{"compound": "B2 MnNi", "space_group": "Pm-3m", "method": "DFT-r2SCAN", "calculated bandgap [eV]": 0.00, "measured": "MnNi (L1_0, P4/mmm): band gap 0 eV (a metal, no gap)"}